First-principles data

## Rb3AsSe4 (I-43m, no. 217)
DFT (PBEsol) results
m_e*: 0.67 mₑ

## Li5CuO4 (C2/m, no. 12), -1.5% biaxial strain in the (100) plane
PBEsol+U results
E_strained − E_unstrained: 2.000 meV per atom
mean in-plane stress (negative in compression): -2.345 GPa